Simulation summary

[SevenNet-0 (machine-learned potential)] orthorhombic LiO4Ti3 in Cmmm, at 10 GPa: atomic volume = 9 Å^3/atom
[r2SCAN meta-GGA] α-bismuth oxide, (010) plane strained biaxially by +3%, remaining dimensions unchanged: calculated VBM–CBM gap = 2.7 eV; vs lab value: unstrained Bi2O3 (α, monoclinic, P21/c): band gap 2.8 eV